Simulation summary

Within DD-RSH-CAM, lanthanum on the niobium site (LaNb) in B-niobium pentoxide is found to have a shortest La–O bond length, q = -2 of 2.20 angstrom and a magnitude of the La displacement from its lattice site for defect charge -2 of 0.22 angstrom.